VASP (PBEsol) gives WS2, doped with 10^20.7 cm⁻³ Nb, grown at 1100 °C with anion share 0.65 (remark: an upper limit) a base-10 logarithm of the compensating charge per cubic centimeter of 12.